When interstitial oxygen complexed with a germanium dopant on an aluminum site (O$_{\mathrm{i}}$–Ge$_{\mathrm{Al}}$) in corundum (Al$_2$O$_3$) (charge state -1) is calculated with r²SCAN (remark: such values missed their lab check), the initial-state O 1s ΔBE referenced to the defect-free host (1 atom, distance to defect center 1.1 Å, algebraic minimum over 2 nonequivalent sites at that distance) is -1.18 eV, the initial-state O 1s core-level binding energy shift relative to the pristine crystal for an atom 1.1 Å from the defect center (higher value of 2 inequivalent site types at that distance) is -1.06 eV, the initial-state O 1s ΔBE referenced to the defect-free host (1 atom, distance to defect center 2.4 Å, algebraic minimum over 2 nonequivalent sites at that distance) is 0.15 eV, the initial-state O 1s core-level binding energy shift relative to the pristine crystal for an atom 2.4 Å from the defect center (higher value of 2 inequivalent site types at that distance) is 0.45 eV, the O 1s binding energy shift relative to defect-free bulk in the initial-state approximation (single atom 2.6 Å from the defect centre) is 0.37 eV and the O 1s binding energy shift relative to defect-free bulk in the initial-state approximation (single atom 2.7 Å from the defect centre) is -0.91 eV.
When an oxygen vacancy complexed with a carbon dopant on an oxygen site (V$_{\mathrm{O}}$–C$_{\mathrm{O}}$) in monoclinic ZrO$_2$ (net charge -2, at the O lattice position having 4 Zr atoms 2.15 to 2.27 Å away) is calculated with r²SCAN (remark: such values missed their lab check), the O 1s binding energy shift relative to defect-free bulk in the initial-state approximation (single atom 2.8 Å from the defect centre) is -0.33 eV, the initial-state O 1s ΔBE referenced to the defect-free host (1 atom, distance to defect center 2.9 Å, algebraic minimum over 2 nonequivalent sites at that distance) is -0.58 eV, the initial-state O 1s core-level binding energy shift relative to the pristine crystal for an atom 2.9 Å from the defect center (higher value of 2 inequivalent site types at that distance) is -0.28 eV, the initial-state O 1s ΔBE referenced to the defect-free host (1 atom, distance to defect center 3.0 Å, algebraic minimum over 2 nonequivalent sites at that distance) is -0.37 eV, the initial-state O 1s core-level binding energy shift relative to the pristine crystal for an atom 3.0 Å from the defect center (higher value of 2 inequivalent site types at that distance) is -0.17 eV and the O 1s binding energy shift relative to defect-free bulk in the initial-state approximation (single atom 3.2 Å from the defect centre) is -0.39 eV.